First-principles data

PBE predicts that Y3Sc2AlN6 in Cm (remark: doubtful: the gap is so narrow that the bands may be inverted) has a reciprocal of the direction-averaged inverse hole effective mass of 0.443 m_e.
PBEsol predicts that ordered Sn$_{0.5}$Si$_{0.5}$C in No. 115 (on the lattice of GeSiC2) has a reciprocal of the direction-averaged inverse hole effective mass of 0.420 m_e.
PBE+D3(BJ) gives ordered In$_{0.5}$Ga$_{0.5}$S in No. 160 a reciprocal of the direction-averaged inverse hole effective mass of 0.308 m_e, an isotropic shear modulus μ (Hill approximation) of 18.80 GPa, a modulus of elasticity (Hill average) of 47.18 GPa, an elastic stiffness coefficient c$_{11}$ of 89.95 GPa and an elastic stiffness coefficient c$_{12}$ of 25.78 GPa.
r2SCAN predicts that ZnCdMgO$_{3}$ in No. 156 has a reciprocal of the direction-averaged inverse hole effective mass of 0.770 m_e.
vdW-DF-cx gives CaCNAs in No. 160 a reciprocal of the direction-averaged inverse hole effective mass of 0.374 m_e.
PBE predicts that wurtzite CdS in No. 186 has a reciprocal of the direction-averaged inverse hole effective mass of 0.337 m_e. Measurements on CdS (P63mc) find a hole mass of 0.8 m_e (density-of-states).
PBEsol predicts that SnPbCl$_{4}$ in No. 12 (remark: doubtful) has a reciprocal of the direction-averaged inverse hole effective mass of 3.342 m_e.
PBEsol gives HfSiO4 in Fmmm (remark: doubtful) a reciprocal of the direction-averaged inverse hole effective mass of 1.756 m_e.